First-principles data

amorphous In-Ga-Zn-O (In:Ga:Zn = 3:1:2), Ga atom (bonded to 4 O; 3.09 Å from the defect) at an O vacancy (charge +2; the missing O was bonded to 2 In and 1 Ga; nearest metals In at 2.2 Å, In at 2.5 Å, Ga at 3.0 Å, Ga at 3.1 Å and In at 3.3 Å); HSE06 on r2SCAN geometries (remark: such values missed their lab check; a learned potential made the glass; includes a lasting rearrangement of the glass); ⁷¹Ga NMR quadrupolar coupling parameter C_Q 10.8 MHz
low-density non-crystalline InGaZnO4 (mass density 4.75 g/cm³), O atom (bonded to 2 Ga and 1 Zn; 3.45 Å from the defect) at an O vacancy holding two H (charge +2; as one H on metal and a hydroxyl; the missing O was bonded to 1 Ga and 2 Zn; nearest metals Ga at 1.8 Å, Zn at 2.5 Å, Zn at 2.8 Å, In at 3.1 Å and Ga at 3.7 Å); HSE06 on r2SCAN geometries (remark: such values missed their lab check; a learned potential made the glass); ¹⁷O NMR quadrupolar coupling parameter C_Q 5.34 MHz
the Σ19 (532)[-111] symmetric tilt grain boundary in CsCl-type RuAl; r2SCAN (remark: may depend on the cell's size); distance from the centre of the largest interstitial void to the nearest atomic nucleus 1.94 Å
bare TiN(100), reaction Ru(dmbd)(CO)3 → RuC9H10O3* (in which its C bonds to the surface's N; Ru(dmbd)(CO)3 = tricarbonyl(2,3-dimethylbutadiene)ruthenium), 1.16 nm² cell, gas at 10 Pa; transition-state theory on optB88-vdW//r2SCAN+rVV10 (remark: r2SCAN+rVV10 missed its lab check on sticking probabilities); log10 of the surface reaction rate constant relative to the adsorbed state, k in s⁻¹, T = 250 °C 6.3
wurtzite BeO [P63mc], vacancy of Be next to interstitial H, charge -1, atom: Be with 4 O at 1.57 to 1.69 Å, 2.6 Å from the defect; r2SCAN ΔSCF (remark: such values missed their lab check, which had only other elements); Be 1s binding energy shift with respect to the pristine bulk -1.00 eV; initial-state Be 1s binding-energy shift with respect to the pristine crystal -1.00 eV; screening contribution to the Be 1s binding-energy shift with respect to the pristine crystal 0.00 eV
the aqueous equilibrium [Hg(H2O)6]²⁺ ⇌ [Hg(OH)(H2O)2]⁺ + 3 H2O + H⁺; ωB97M-V/SMD//B3LYP-D4 with no outer waters and a literature proton hydration energy (remark: this method missed its lab check; the method's mean absolute error on like measurements is 4.1 log units); acidity constant pK_a at 25 °C -1.0; standard Gibbs energy of reaction (ΔrG°) at 25 °C -5.9 kJ/mol
amorphous In-Ga-Zn-O (In:Ga:Zn = 5:1:3), O atom (of a hydroxyl; neighbours Zn at 2.03 Å (which has 4 O), In at 2.36 Å (6 O), In at 2.39 Å (6 O); H at 0.969 Å; 0.97 Å from the defect) at interstitial H (charge +1; as a hydroxyl; nearest metals Zn at 2.4 Å, In at 2.7 Å, Ga at 2.8 Å, In at 2.8 Å and Zn at 3.0 Å); HSE06 on r2SCAN geometries (remark: such values missed their lab check; a learned potential made the glass); ¹⁷O NMR quadrupolar coupling parameter C_Q -6.12 MHz; asymmetry parameter of the nuclear quadrupole interaction 0.57
clean (111) facet of Cu, bis(ethylcyclopentadienyl)ruthenium adsorbed on a full inhibitor layer of ethanethiol (bound by EtSH → C2H5S* + ½ H2; 6.1 per nm²), 1.48 nm² supercell; r2SCAN+rVV10; minimum C(molecule)–H(inhibitor) distance 2.65 Å; h(Ru) of the precursor above the uppermost heavy atom of the unperturbed layer 3.6 Å; net charge of the adsorbed molecule by Bader charge analysis 0.01 e
shorted metal-ferroelectric-metal structure of Pca2_1 Hf0.5Zr0.5O2(111) with Ru(0001) as top and bottom electrodes, 6 cation planes thick, ordered alloy, hcp Ru strained to fit the film, abrupt single-domain model, polarization counted from cubic fluorite, with 1 O removed for each outermost cation at its top interface, polarized toward the top interface; PBEsol with a finer k-mesh on r2SCAN+rVV10 geometries (remark: the same calculation in HSE06 missed its lab check); electron barrier height for polarization directed away from the interface 1.46 eV; Schottky barrier for electrons ΦBn (P toward the contact) 1.23 eV; EF − EV at the interface that the polarisation points away from 2.55 eV; hole Schottky barrier height with polarization pointing toward the interface 2.78 eV
W (tungsten) [Im-3m, #229], random distribution of Si on the W sublattice, c = 12.0/100 per lattice site, no phonons, direction-averaged; r2SCAN + Kubo-Greenwood on PBEsol geometries (remark: not checked against measurements; spin-orbit coupling, which is left out, would probably raise it); ρ_res 122 micro-ohm cm; residual resistivity per unit defect concentration 10 μΩ cm per % of sites
TiO2:Al,F (rutile, 1 Al_Ti + 1 F_O in 8 f.u.), lowest-energy arrangement considered, +2% biaxial epitaxial strain, (001) film, space group Cm, ideal rutile axes ordered a ≤ b, single-domain state at 0 K with strain held fixed; PBEsol (remark: the same calculation in r2SCAN+rVV10 missed its lab check; the cell is polar, so this may be a frozen ferroelectric's response; undoped rutile TiO2 comes out much too soft); ⟨εs⟩ 158; static εr perpendicular to the film surface 250; a-axis static dielectric constant 112; static dielectric tensor component εbb 112; static permittivity εc 250
one Ir atom on free-standing pristine monolayer 1T-PtSe2; rev-vdW-DF2 on r2SCAN+rVV10 geometries (remark: the same calculation in r2SCAN+rVV10 missed its lab check; may not be converged; a lower state that displaces an atom of the sheet isn't counted); −ΔE_ads at the most stable site, relative to the free atom 4.79 eV
wurtzite GaN alloyed with Mg and Si at 16.7% and 16.7% of the cation sites, respectively, (0001)-oriented film at +2% biaxial strain, single Ga32Mg8Si8N48 special quasirandom structure; r2SCAN (remark: not checked against measurements); lattice parameter a 3.235 Å; c lattice parameter 5.079 Å
amorphous In-Ga-O with In:Ga = 1:1, In atom (bonded to 6 O at 2.13 to 2.58 Å), no defects, quench #3; LAK on r2SCAN geometries (remark: such values missed their lab check, which had only other elements; a learned potential made the glass); indium-115 quadrupolar coupling C_Q 248 MHz
amorphous HfO2 with 6.7 OH per nm², reaction MoF6 → MoF5* + F* (with one of the surface's O pulled off it and onto the Mo in the product's settled form), 1.19 nm² cell; r2SCAN+rVV10 (remark: not checked against measurements; one patch of a glass that a learned potential made; other bonds change too); annealed-surface reaction energy, separated reactants to adsorbed products -3.12 eV
an N dangling bond (backed by two Ga and one Al) near the interface of Si3N4 on the polar faces of Al0.25Ga0.75N, 1.0 Å into the Al0.25Ga0.75N from interface 2, the N face, (000-1), of Al0.25Ga0.75N against Si3N4; r2SCAN (remark: one site in one model; shallow levels aren't counted; the defect moves or rebonds away from this site; a nearby site is lower; a lower state of another sort isn't counted); thermodynamically stable charge state for EF at the Al0.25Ga0.75N valence band maximum 0.00 e; lowest-energy charge state with the Fermi level at the Al0.25Ga0.75N CBM -1 e